DFT-r2SCAN predicts that the (102) face of YAu<sub>6</sub>Si<sub>2</sub> (space group P4/mmm, #123) has a work function Φ of 4.57 eV.
DFT-r2SCAN predicts that the (041) face of YGe<sub>3</sub> (space group Cmcm, #63) has a surface energy γ of 0.92 J/m².
DFT-r2SCAN gives the (101) face of SmCoGe (space group Pnma, #62) a surface energy γ of 1.00 J/m².
DFT-r2SCAN predicts that the (001) face of CaPbTe<sub>2</sub> (space group P4/mmm, #123) has a surface energy γ of 0.29 J/m².
a fit to the RPA's screening (on r²SCAN's bands) predicts that hexagonal Mg<sub>3</sub>BN<sub>3</sub> has an inverse screening radius of 1.28 Å⁻¹.
DFT-HSE06 predicts that GeS2 (space group Fd-3m) has a theoretical minimum direct band gap of 1.41 eV and a theoretical electronic band gap E<sub>g</sub> with SOC included of 1.11 eV. In the lab, GeS2 (phase not stated) shows a band gap of 3.4 eV.
Boltzmann equation in the hybrid HSE06, with O's mass set to 64 gives Mn<sub>2</sub>CrSbO<sub>6</sub> (space group R3, #146) (temperature: 300, mass of: O, mass: 64.0) (remark: without scattering by spins) a BTE-calculated LTC along the b axis at room temperature using the HSE06 hybrid functional with one element assigned a different mass of 7.18 W/mK and a lattice thermal conductivity along the c axis at room temperature (BTE, HSE06) with the atomic mass of one element altered of 4.16 W/mK.
Meep, on r²SCAN+rVV10 with the gap of HSE06 gives Tb<sub>2</sub>OCl<sub>3</sub> (space group C2/m, #12) a WGP extinction ratio at 193 nm of 5.3 dB and a WGP transmittance at 193 nm of 68 %.